Simulation summary

Ti2FeGa in P4/mmm was studied in r2SCAN + SOC, where its orbital moment of Ti for c-axis magnetisation equals -0.014 μB, its orbital moment of Fe for c-axis magnetisation equals 0.029 μB and its Fe orbital magnetic moment (spin quantization axis along a) equals 0.032 μB.

monoclinic NiRh3Pt4 in C2/m, #12 was studied in r2SCAN + SOC, where its μ_orb of Ni (spins ∥ [1 0 −0.19]) equals 0.055 μB and its μ_orb of Ni (spins ∥ [0.04 0 1]) equals 0.023 μB.

Within DFT-r2SCAN, Ba2Pd6PtGe in C2/m is found to have a quadrupole asymmetry parameter for barium of 0.29, a V_zz at the Pt nucleus of -21.9 ×10²¹ V/m² and a quadrupole asymmetry parameter for platinum of 0.16.

Conduction electrons in paracostibite (CoSbS) was studied in r2SCAN + SOC (remark: The undoped crystal's own electrons and holes change the coefficient by 10 μV/K or more up to 10¹⁹ per cm³ at 600 K and up to 10²⁰ at 900 K, and the second set's often at heavier doping and lower temperature too. Those values hang on the gap, and on giving electrons and holes the same relaxation time. r2SCAN usually makes a gap too narrow), where its (PF/τ)_max (600 K) equals 44 ×10¹⁰ W/(m K² s) and its (PF/τ)_max (900 K) equals 63 ×10¹⁰ W/(m K² s).

Within r2SCAN+rVV10, the tetragonal AlInAs2(001) [zincblende (100)]/tetragonal MgSiAs2(001) interface, coincidence cell 2 (remark: not checked against measurements) is found to have a valence band discontinuity ΔE_v (positive if higher in the film) of 0.14 eV and a conduction band discontinuity ΔE_c (positive if higher in the film) of -0.17 eV.

Within DFT-r2SCAN, hexagonal CoIn8 in P-62m, #189 is found to have an energy above the ground-state hull of 58 meV atom⁻¹.

Within r2SCAN + SOC, monoclinic Cs4Fe2O5 in C2/c, #15 is found to have a μ_orb of Fe (spins ∥ [−0.96 0 1]) of 0.017 μB and a μ_orb of Fe (spins ∥ [1 0 0.93]) of 0.017 μB.

Within DFT-r2SCAN, the 197Au Mössbauer spectrum of SrAgAu2Zn in I-4m2 is found to have an electric quadrupole splitting at the gold nucleus of -2.29 mm/s, a V_zz at the Au nucleus of -21.5 ×10²¹ V/m² and a quadrupole asymmetry parameter for gold of 0.15.